Computed values

Formula & Case & Functional & Remark & Optical dielectric constant normal to the c-axis & ε∞ (E ∥ c) \\
\hline
wurtzite Al0.75Sc0.25N with Zr on 6.25% of the cation sites and compensating vacancies on 2.08% of the cation sites & stress-free, one quasi-random Al32Sc12Zr3N48 cell & DFT (LDA) & the same calculation in r2SCAN+rVV10 missed its lab check & 5.44 & 5.81 \\
B-doped wurtzite Al$_{0.75}$Sc$_{0.25}$N with B on 2.08% of cation sites & σ = 0, single SQS configuration, Al$_{35}$Sc$_{12}$BN$_{48}$ & DFT-HSE06 & the same calculation in r2SCAN+rVV10 missed its lab check & 4.63 & 4.83 \\
Sc-doped wurtzite GaN with Sc on 8.33% of cation sites & (0001) film, +3% biaxial strain, one Ga$_{44}$Sc$_{4}$N$_{48}$ SQS & DFT-r2SCAN & the same calculation in r2SCAN+rVV10 missed its lab check & 5.74 & 5.72 \\
wurtzite AlN with Ga on 50% of the cation sites & stress-free, one quasi-random Al24Ga24N48 cell & DFT-HSE06 & the same calculation in r2SCAN+rVV10 missed its lab check & 4.58 & 4.73 \\
wurtzite Al0.75Sc0.25N with Gd on 12.5% of the cation sites & stress-free, one quasi-random Al30Sc12Gd6N48 cell & DFT-PBEsol & the same calculation in r2SCAN+rVV10 missed its lab check & 5.69 & 5.97 \\
wurtzite AlN with La on 16.7% of the cation sites & (0001) film at -3% biaxial strain, one quasi-random Al40La8N48 cell & DFT (LDA) & the same calculation in r2SCAN+rVV10 missed its lab check & 5.59 & 5.80 \\
lithium- and scandium-codoped wurtzite ZnO, with 8.33% and 8.33% of cation sites occupied, respectively & σ = 0, single SQS configuration, Zn$_{40}$Li$_{4}$Sc$_{4}$O$_{48}$ & r²SCAN+rVV10 & this method missed its lab check & 4.10 & 4.15 \\
wurtzite ZnO with Mg on 50% of the cation sites & (0001) film at 0% biaxial strain, one quasi-random Zn24Mg24O48 cell & DFT-r2SCAN & the same calculation in r2SCAN+rVV10 missed its lab check & 3.38 & 3.45 \\
wurtzite Al$_{0.67}$Sc$_{0.33}$N doped with Ca on 12.5% of cation sites and charge-compensated by vacancies on 4.17% of the N sites & σ = 0, single SQS configuration, Al$_{26}$Sc$_{16}$Ca$_{6}$N$_{46}$ & DFT-r2SCAN & the same calculation in r2SCAN+rVV10 missed its lab check & 5.16 & 5.45 \\
magnesium- and zirconium-codoped wurtzite Al$_{0.75}$Sc$_{0.25}$N, with 2.08% and 2.08% of cation sites occupied, respectively & σ = 0, single SQS configuration, Al$_{34}$Sc$_{12}$ZrMgN$_{48}$ & DFT-PBEsol & the same calculation in r2SCAN+rVV10 missed its lab check & 5.29 & 5.57 \\
As-doped wurtzite AlN (8.33% anion substitution) & σ = 0, Al$_{48}$N$_{44}$As$_{4}$ supercell & DFT-PBEsol & the same calculation in r2SCAN+rVV10 missed its lab check & 5.14 & 5.54 \\
beryllium- and tin-codoped wurtzite AlN, with 12.5% and 12.5% of cation sites occupied, respectively & σ = 0, single SQS configuration, Al$_{36}$Be$_{6}$Sn$_{6}$N$_{48}$ & DFT (LDA) & the same calculation in r2SCAN+rVV10 missed its lab check & 4.94 & 5.24 \\
wurtzite Al0.83Sc0.17N with compensating vacancies on 4.17% of the cation sites and compensating vacancies on 4.17% of the N sites & stress-free, one quasi-random Al38Sc8N46 cell & DFT-PBEsol & the same calculation in r2SCAN+rVV10 missed its lab check & 5.20 & 5.35 \\
wurtzite ZnO & (0001) film at +3% biaxial strain & DFT (LDA) & the same calculation in r2SCAN+rVV10 missed its lab check & 5.14 & 5.05 \\
wurtzite Al0.67Sc0.33N with Ga on 16.7% of the cation sites & (0001) film at -2% biaxial strain, one quasi-random Al24Sc16Ga8N48 cell & DFT-PBEsol & the same calculation in r2SCAN+rVV10 missed its lab check & 5.57 & 5.83 \\
wurtzite AlN with Zn on 8.33% of the cation sites and Zr on 8.33% of the cation sites & (0001) film at +2% biaxial strain, one quasi-random Al40Zn4Zr4N48 cell & DFT (LDA) & the same calculation in r2SCAN+rVV10 missed its lab check & 5.08 & 5.38 \\